First-principles data

Within PET-OMat-S (machine-learned potential), AuBaMgZn in R3m, no. 160 (remark: without LO-TO splitting) is found to have a top zone-centre optical mode of 257 1/cm.
Au₄CuPd₃ in C2/m, no. 12 was studied in GGA-PBEsol (remark: without LO-TO splitting), where its top zone-centre optical mode equals 199 1/cm.
SrCaNI in R-3m was studied in PET-OMat-S+D3(BJ) (machine-learned potential) (remark: without LO-TO splitting), where its top zone-centre optical mode equals 441 1/cm.
Within PET-MAD-S 1.6 (machine-learned potential), Cu2HgGeS3Te in Cm (remark: without LO-TO splitting) is found to have a top zone-centre optical mode of 333 1/cm.
Within MACE-MPA-0 (machine-learned potential), AgGaInLa in F-43m, no. 216 (remark: without LO-TO splitting) is found to have a top zone-centre optical mode of 125 1/cm.
Within PET-MAD-S 1.6+D3(BJ) (machine-learned potential), At₃CsK₂ in P-3m1, no. 164 (remark: without LO-TO splitting) is found to have a top zone-centre optical mode of 126 1/cm.
Within PET-MAD-S 1.6 (machine-learned potential), AgSb₄Sn₅ in I4/mmm, no. 139 (remark: without LO-TO splitting) is found to have a top zone-centre optical mode of 134 1/cm.
Within EAM (force field), Co₅Fe₄ in I4/mmm, no. 139 (remark: without LO-TO splitting) is found to have a top zone-centre optical mode of 293 1/cm.
O₄SbV in P2₁/c, no. 14 was studied in r²SCAN (remark: not the ground state; without LO-TO splitting), where its top zone-centre optical mode equals 767 1/cm.
Within r²SCAN, F₆SrTe in C2/m, no. 12 (remark: without LO-TO splitting) is found to have a top zone-centre optical mode of 562 1/cm.
C₃HfTi₂ in I4/mmm, no. 139 was studied in GGA-PBEsol (remark: without LO-TO splitting), where its top zone-centre optical mode equals 676 1/cm.
Within MACE-MPA-0+D3(BJ) (machine-learned potential), Cd₄MgSe₂Te₃ in Cm, no. 8 (remark: without LO-TO splitting) is found to have a top zone-centre optical mode of 275 1/cm.
Within PET-MAD-S 1.6 (machine-learned potential), Ca₃N₃W in P6₃/m, no. 176 (remark: without LO-TO splitting) is found to have a top zone-centre optical mode of 739 1/cm.
LiO₄PZn in I-4, no. 82 was studied in GGA-PBEsol (remark: without LO-TO splitting), where its top zone-centre optical mode equals 996 1/cm.
Within GGA-PBEsol, N₄Sc₂Zr₃ in P-3m1, no. 164 (remark: without LO-TO splitting) is found to have a top zone-centre optical mode of 562 1/cm.
La2Ni3Ge in P-6m2 was studied in GGA-PBEsol (remark: without LO-TO splitting), where its top zone-centre optical mode equals 250 1/cm.
Within MACE-MPA-0+D3(BJ) (machine-learned potential), GeSe₄Sn in C2/c, no. 15 (remark: without LO-TO splitting) is found to have a top zone-centre optical mode of 215 1/cm.
Within PET-OMat-S (machine-learned potential), Pd₂ScTi in P4/mmm, no. 123 (remark: without LO-TO splitting) is found to have a top zone-centre optical mode of 238 1/cm.
Bi₂NaNbO₆ in P2₁/c, no. 14 was studied in MACE-MPA-0 (machine-learned potential) (remark: without LO-TO splitting), where its top zone-centre optical mode equals 653 1/cm.
Within GGA-PBEsol, HfSe₄Ti in Imma, no. 74 (remark: without LO-TO splitting) is found to have a top zone-centre optical mode of 273 1/cm.
Within GGA-PBEsol, F₈Ni₂Pt in C2/m, no. 12 (remark: not the ground state; without LO-TO splitting) is found to have a top zone-centre optical mode of 569 1/cm.
CuMnNi₂ in I4/mmm, no. 139 was studied in GGA-PBEsol (remark: without LO-TO splitting), where its top zone-centre optical mode equals 281 1/cm.
Within GGA-PBEsol, Ga₂LaSc₂ in I4/mmm, no. 139 (remark: without LO-TO splitting) is found to have a top zone-centre optical mode of 236 1/cm.
Al₂O₆PbTi in C2/c, no. 15 was studied in GGA-PBEsol (remark: without LO-TO splitting), where its top zone-centre optical mode equals 844 1/cm.